Simulation summary

A complex of a Fe dopant on a Ga site and an Al dopant on a Ga site in beta-gallium(III) oxide (space group No. 12) (charge 0, spin 5/2, on the Ga site with 6 O at a mean 2.00 Å and the Ga site with 6 O at a mean 2.00 Å, about C1 symmetry, nucleus: Ga with 4 O at 1.83 to 1.86 Å, 3.3 Å from the atom with the most spin) was studied in DD-PBE0 on HSE06 geometries (remark: the isotropic part lacks core polarization), where its isotropic ⁶⁹Ga hyperfine coupling a equals 4.85 MHz and its axial ⁶⁹Ga hyperfine coupling b (A∥ = a + 2b) equals 0.73 MHz.